Calculated properties

PbSiGe2 (#160) was studied in DFT (LDA), where its density of states within about 0.4 eV of the Fermi energy equals 0.167 states/eV per atom.
Within DFT (LDA), Fe9Co7 (#221) is found to have a density of states within about 0.4 eV of the Fermi energy of 0.902 states/eV per atom, a spin polarisation in the vicinity of the Fermi level of -37.68 % and a highest spin magnetic moment among all atomic sites of 2.629 μB.
Within DFT (LDA), CoRu3Si8 (#221) is found to have a density of states within about 0.4 eV of the Fermi energy of 0.490 states/eV per atom, a Voigt–Reuss–Hill shear modulus of 35.88 GPa, a Hill-averaged Young's modulus of 101.3 GPa and an ω_max(Γ) of the simulation cell of 367.3 cm-1.
A substitutional P impurity at the S site (P_S) (next to 1 Mo and 2 Re) in MoReS2Te2 (#44) (P doping level: 25%) was studied in DFT-r2SCAN, where its density of states within about 0.4 eV of the Fermi energy equals 0.509 states/eV per atom.